r2SCANh gives Zn$_{8}$Ta$_{7}$VO$_{28}$ (space group Cm) (spin-paired calculation) a crystallographic density D$_{x}$ of 6.52 g/cc. HSE06 gives Cs3KEu4Mo8O32 (space group P1) a volume of 17.7 A^3/atom. r2SCAN+rVV10, against HSE06's band edges predicts that interstitial hydrogen in PtS$_{2}$ (space group P$\bar{3}$m1) (remark: relaxed again to a c axis 8% longer than its try's) has a depth of the defect's deepest level from the nearer band edge of 0.35 eV, a donor ionization energy of 0.35 eV, an E$_{A}$ − E$_{V}$ of 0.87 eV and a ΔE$_{form}$(H_i, q = +1) at the VBM of 0.84 eV. r2SCAN predicts that K2Pd2Sn (space group P-3m1) has a K$_{0}$ of 15 GPa. HSE06, as a correction to r2SCAN gives the (11-1) surface of Y2O2(O2) (space group C2/m) a HSE06 electron affinity of 0.87 eV and an ionisation potential at the HSE06 level of 6.67 eV. r2SCAN gives the (20-1) surface of Li2Al2Se3S (space group C2) an E$_{surf}$ of 0.59 J/m^2. r2SCAN predicts that a (20$\bar{1}$) slab of ZnHf$_{6}$N$_{3}$ (space group P2$_{1}$/m) has an E$_{surf}$ of 1.67 J/m^2. r2SCAN gives In$_{8}$(BF$_{6}$)(AsF$_{6}$)$_{7}$ (space group R$\bar{3}$) (remark: the magnetic order is undecided) a max. atomic moment of 0.07 μB, a magnetization of 0.03 T and an abs((N_↑ − N_↓)/(N_↑ + N_↓)) at E$_{F}$ of 100 %. r2SCAN gives the (001) surface of Zn15RhO16 (space group Cm) an E$_{surf}$ of 1.05 J/m^2. r2SCAN+rVV10 gives the (0001) surface of Bi4As2Te3 (space group P-3m1) an E$_{surf}$ of 0.16 J/m^2. HSE06 gives Dy2Sn2O7 (space group Fd-3m) (remark: 4f levels left out) a theoretical direct band gap of 4.54 eV. PBEsol predicts that Ti$_{3}$NbAl$_{2}$C$_{2}$ (space group P3m1) has a formation energy of -0.72 eV atom⁻¹. r2SCAN gives Gd$_{2}$Pt (space group Pnma) a crystallographic density D$_{x}$ of 10.97 g/cc, an energy relative to competing phases of 10 meV/atom, an energy of cohesion of 5.49 eV atom⁻¹ and a density of states at the Fermi energy of 0.85 per eV per atom. When FeVO4 (P-1) is measured, the density is 3650 kg/m³. r2SCAN+U predicts that FeVO$_{4}$ (space group C2/m) has a crystallographic density D$_{x}$ of 3.89 g/cc and an energy relative to competing phases of 11 meV/atom. r2SCAN gives GdAsTe (space group Pnma) a modulus of rigidity of 45 GPa and a modulus of elasticity in tension of 109 GPa. r2SCAN gives the (101) surface of DyNiSn (space group Pnma) (no spin) an E$_{surf}$ of 1.14 J/m^2. r2SCAN predicts that a (010) slab of CrB-type ScGa has a ΔE$_{ads}$ of undissociated NH$_{3}$ at the r²SCAN level of -1.00 eV. RPBE gives a (010) slab of Dy$_{3}$Cu$_{2}$Ga$_{3}$ (space group Cmcm) a ΔE_C (RPBE) of 1.86 eV. r2SCAN gives Ti7Ta8WC16 (space group P-1) a modulus of rigidity of 224 GPa and a modulus of elasticity in tension of 540 GPa. r2SCAN predicts that Ba$_{24}$Nb$_{15}$TeO$_{64}$ (space group R3m) (remark: the magnetic order is undecided) has a max. atomic moment of 0.21 μB and a magnetization of 0.01 T. r2SCAN+U+rVV10 gives a (11$\bar{3}$) slab of K$_{3}$MoCl$_{6}$ (space group P2$_{1}$/c) an E$_{surf}$ of 0.33 J/m^2. r2SCAN predicts that FeCo$_{2}$ (space group I4/mmm) has a formation energy of -0.14 eV atom⁻¹. r2SCAN gives Zr$_{5}$Pb$_{3}$Ge (space group P6$_{3}$/mcm) a K$_{0}$ of 109 GPa. the study of doping limits (r2SCAN+rVV10, against HSE06's band edges) gives ZnInAsTe (space group R3m) an n-type Fermi-level limit below E$_{C}$ of -0.103 eV and a p-type Fermi-level pinning energy above the valence-band maximum of 0.06 eV.